| Formula | Symmetry | Case | Functional | Remark | Surface formation energy [J/m^2] |
|---|---|---|---|---|---|
| AgIBr2 (100) | No. 12 | thickness t = 11.0 Å | DFT (LDA) | doubtful: it includes the strain energy of another functional's geometry | 0.17 |
| Mg2Ru2P | P4/mbm | (100) surface, 12.0 Å film | DFT-r2SCAN | - | 1.94 |
| Pd3AuSn (001) | No. 15 | thickness t = 4.6 Å | OFR2 | doubtful: it includes the strain energy of another functional's geometry | 1.16 |
| Pd3Ni | I4/mmm | (100) surface, 3.8 Å film | MS1 | doubtful: it includes the strain energy of another functional's geometry | 1.75 |